DFT results

Within HSE06+D3, trigonal Cu3Ge4Te2I7 (P3m1, trigonal) is found to have a total magnetic moment per atom of 0.00 μ_B/atom. tetragonal InCuPt2 (P4/mmm, tetragonal) was studied in r2SCAN, where its total magnetic moment per atom equals 0.00 μ_B/atom. Within r2SCAN, LaAcO2Te (P4/mmm) is found to have a total magnetic moment per atom of 0.00 μ_B/atom. Within PBEsol, YMgPd2 (Fm-3m) is found to have a total magnetic moment per atom of 0.00 μ_B/atom. tetragonal Pd4HoGe3 (P4/mmm, tetragonal) was studied in r2SCAN (remark: 4f moments left out), where its total magnetic moment per atom equals 0.00 μ_B/atom. Within r²SCAN+rVV10, monoclinic KGe5As5P2 (P2_1/c, monoclinic) is found to have a total magnetic moment per atom of 0.00 μ_B/atom. Within r²SCAN+rVV10, tetragonal BiBaPo3 (P4/nmm, tetragonal) is found to have a total magnetic moment per atom of 0.00 μ_B/atom. Within r2SCAN, tetragonal In4CsAs2 (I4/mmm, tetragonal) is found to have a total magnetic moment per atom of 0.00 μ_B/atom. Within PBEsol, cubic InNi3C (Pm-3m, cubic) is found to have a total magnetic moment per atom of 0.00 μ_B/atom. Within r²SCAN+rVV10, rhombohedral CdCuCl3 (R-3c, rhombohedral) is found to have a total magnetic moment per atom of 0.00 μ_B/atom. Li2CuSi2 (I41/amd) was studied in PBEsol, where its total magnetic moment per atom equals 0.00 μ_B/atom. Within LDA, monoclinic BiSiB3O8 (P2_1/c, monoclinic) is found to have a total magnetic moment per atom of 0.00 μ_B/atom. Within r2SCAN, Co2Si-type SnPd2 is found to have a total magnetic moment per atom of 0.00 μ_B/atom. orthorhombic BeRe2B (Cmcm, orthorhombic) was studied in r2SCAN, where its total magnetic moment per atom equals 0.00 μ_B/atom. Within r2SCAN, orthorhombic W2PaThB4 (Pmn2_1, orthorhombic) (remark: the magnetic order is undecided) is found to have a total magnetic moment per atom of 0.03 μ_B/atom. K2SnGeBr6 (R3) was studied in r²SCAN+rVV10, where its total magnetic moment per atom equals 0.00 μ_B/atom. trigonal Sn6CaTe2 (P-3m1, trigonal) was studied in PBEsol, where its total magnetic moment per atom equals 0.00 μ_B/atom. CaYOs2Si2 (P4mm) was studied in PBE, where its total magnetic moment per atom equals 0.00 μ_B/atom. Within r2SCAN, Li3Zn2SbO6 (C2/m) is found to have a total magnetic moment per atom of 0.00 μ_B/atom. tetragonal Mo5SiP2 (I4/mcm, tetragonal) was studied in r2SCAN, where its total magnetic moment per atom equals 0.00 μ_B/atom. cubic Os4YSb12 (Im-3, cubic) was studied in r2SCAN, where its total magnetic moment per atom equals 0.00 μ_B/atom. tetragonal CuHoPH (P4/nmm, tetragonal) was studied in r2SCAN (remark: 4f moments left out), where its total magnetic moment per atom equals 0.00 μ_B/atom. Within r²SCAN+rVV10, BaOsCl6 (R-3m) is found to have a total magnetic moment per atom of 0.00 μ_B/atom. trigonal Cu3CsO2 (P-3m1, trigonal) was studied in HSE06, where its total magnetic moment per atom equals 0.00 μ_B/atom. Within r2SCAN, trigonal PdTeSe (P3m1, trigonal) is found to have a total magnetic moment per atom of 0.00 μ_B/atom. cubic perovskite CoMgH3 was studied in PBEsol, where its total magnetic moment per atom equals 0.00 μ_B/atom. PtSnS (Pca21) was studied in r²SCAN+rVV10, where its total magnetic moment per atom equals 0.00 μ_B/atom. Within r²SCAN+rVV10, tetragonal SnZrTe (P4/nmm, tetragonal) is found to have a total magnetic moment per atom of 0.00 μ_B/atom. Within PBE0, tetragonal tantalum oxyphosphate (TaO(PO4)) (P4/nmm, tetragonal) is found to have a total magnetic moment per atom of 0.00 μ_B/atom. Within r²SCAN+rVV10, hexagonal BiRb3 is found to have a total magnetic moment per atom of 0.00 μ_B/atom. orthorhombic RhLaGeSi (Cmcm, orthorhombic) was studied in r2SCAN, where its total magnetic moment per atom equals 0.00 μ_B/atom. Within r2SCAN, monoclinic AlRb2CsF6 (P2_1/m, monoclinic) is found to have a total magnetic moment per atom of 0.00 μ_B/atom.